First-principles data

r²SCAN on HSE06 geometries run on HfZrO4 (space group Pc, No. 7), W-Mg pair (W_Hf–Mg_Hf), polar orthorhombic phase, Hf and Zr in alternate (001) planes, charge +1, spin 1/2, about C1 symmetry, nucleus: Zr with 7 O at 2.02 to 2.28 Å, 2.28 Å from the atom with the most spin finished: quadrupole coupling eQVzz/h of ⁹¹Zr = -32.0 MHz, net spin on the atom (in its Voronoi cell) = -0.012 electrons
DD-PBE0 on HSE06 geometries run on monoclinic ZrO2 (space group P21/c, No. 14), F-F pair (F_i–F_O), charge -1, spin 1/2, on the O site with 3 Zr at a mean 2.09 Å, about C1 symmetry, nucleus: Zr with 7 O at 2.07 to 2.32 Å, 3.37 Å from the atom with the most spin (remark: not checked against measurements) finished: quadrupole coupling eQVzz/h of ⁹¹Zr = -17.2 MHz
PBEsol on HSE06 geometries run on ZrSiO4 (space group I41/amd, No. 141), H-F pair (H_i–F_O), charge +1, spin 1/2, about C1 symmetry, nucleus: Zr with 7 O at 2.12 to 2.49 Å and 1 F at 2.35 Å, with the most spin (remark: not checked against measurements; this charge is never the stable one) finished: quadrupole coupling eQVzz/h of ⁹¹Zr = 45.5 MHz